DFT results

[DFT (r2SCAN)] Ru diffusion along the bcc Mo Σ3[11̄0](112) STGB (remark: this method missed its lab check): energy of the segregated solute minus that at its most stable site in bulk Mo = -0.43 eV